CuCdHgAs2O8 [P1] was studied in HSE06 (remark: doubtful: the cell and its end members may not have kept one structure), where its mixing enthalpy with respect to P-1 CuCd<sub>2</sub>As<sub>2</sub>O<sub>8</sub> and P-1 CuHg<sub>2</sub>As<sub>2</sub>O<sub>8</sub> equals 8.745 meV per atom.